{"compound": "Na2MgSn", "space_group": "P63/mmc", "system": "uniaxial strain ε = +1% along [0001]", "method": "WC", "remark": "without LO-TO splitting", "highest-frequency Γ mode without LO–TO splitting [1/cm]": 257}
{"compound": "MgSc6HfO12", "space_group": "C2", "system": "-0.5% biaxial strain in the (001) plane", "method": "DFT-PBE", "strain-induced change in total energy [meV per atom]": 0.444, "⟨σ_∥⟩ (tension positive) [GPa]": -0.889}
{"compound": "alpha-titanium", "system": "+1% (0001) biaxial strain", "expt.": "unstrained Ti (hcp, P63/mmc): density 4.506 g/cm³ (298 K); unstrained Ti (α, P63/mmc): a = 2.95 Å (298 K)", "method": "DFT-PBE", "a-axis lattice constant [angstrom]": 2.969, "c [angstrom]": 4.610, "ρ_calc [g cm⁻³]": 4.518, "nearest-neighbor distance averaged over all atoms [angstrom]": 2.872, "minimum first-shell coordination distance d_min of Ti [angstrom]": 2.872, "maximum first-shell Ti–neighbour separation r_max [angstrom]": 2.969}
{"compound": "WMoS3Te", "space_group": "P3m1", "system": "+3% biaxial strain in the (0001) plane, other dimensions held", "method": "PBE+D3(BJ)", "wavenumber of the lowest-lying optical phonon at the Brillouin zone centre (negative if imaginary) [1/cm]": 28.94}